## Ir-site In in amorphous Ir₄₅Ta₅₅, site-averaged
RPBE on r²SCAN geometries results
remark: not checked against measurements; a learned potential made the glass; some hops end in hardly any well; only 2 sites gave a value; sites were chosen for an easy hop of the host's atom
barrier to hop into a neighbouring Ir vacancy: 0.36 eV